Crystal, System, Method, Remark, Result
α-cristobalite SiO2(101) with 4.9 Si-CH3 per nm², "recoil ejection of O from the surface, kick along the outward normal to the O atom, which has 2 O-Si bonds to the surface and lies 2.45 Å below the highest atom, 1.63 nm² cell at 0 K, one trajectory after a recoil of 11.92 eV", r2SCAN molecular dynamics, -, E⊥(O) at t = 4.61 fs 10.04 eV; E⊥(O) at t = 9.96 fs 6.24 eV; E⊥(O) at t = 15.84 fs 3.27 eV; E⊥(O) at t = 26.27 fs 1.54 eV; E⊥(O) at t = 39.77 fs 0.88 eV; E⊥(O) at t = 56.27 fs 0.53 eV
bare amorphous HfO2, "recoil ejection of O from the surface, kick along the outward normal to the O atom, which has 2 O-Hf bonds to the surface and is outermost, 1.19 nm² cell at 0 K, one trajectory after a recoil of 10.46 eV", r2SCAN molecular dynamics, a learned potential made the glass, E⊥(O) at t = 63.8 fs 0.89 eV
"W(110), with half a layer of O in threefold hollows (2×1)", "recoil ejection of O from the surface, kick along the outward normal to the O atom, which has 3 O-W bonds to the surface and is outermost, 1.13 nm² cell at 0 K, one trajectory after a recoil of 7.778 eV", r2SCAN molecular dynamics, -, E⊥(O) at t = 5.77 fs 6.04 eV; E⊥(O) at t = 12.93 fs 3.17 eV; E⊥(O) at t = 23.18 fs 1.58 eV; E⊥(O) at t = 34.59 fs 0.94 eV; E⊥(O) at t = 51.92 fs 0.57 eV
"ZrO2(-111) (monoclinic, clean surface)", "recoil ejection of O from the surface, kick along the outward normal to the O atom, which has 3 O-Zr bonds to the surface and lies 0.45 Å below the highest atom, 1.33 nm² cell at 0 K, one trajectory after a recoil of 10.53 eV", r2SCAN molecular dynamics, -, E⊥(O) at t = 56.19 fs 1.18 eV; E⊥(O) at t = 70.68 fs 0.97 eV